HSE predicts that Fe₃SrBa₂O₉ (P3̄m1) has a volume of 11.9 Å³ per atom. GGA-PBEsol predicts that cadmium incorporated on the indium sublattice (site 5 of 6) in In₆Au₅Sb₄ (P1) (on 1 of 12 sublattice sites) has a density of states within about 0.4 eV of the Fermi level of 0.375 states/eV per atom. GGA-PBEsol gives RbKSe₂O₈F₂ (P1) an energy of mixing from RbSeO4F and KSeO4F in the P-1 structure of 0.869 meV/atom. HSEsol predicts that selenium incorporated on the sulfur sublattice in Zn₂HgMgS₄ (I4̄2m) (on 1 of 16 sublattice sites) has a computed widest gap near the Fermi level of 2.544 eV and a computed gap between filled and empty levels of 2.544 eV.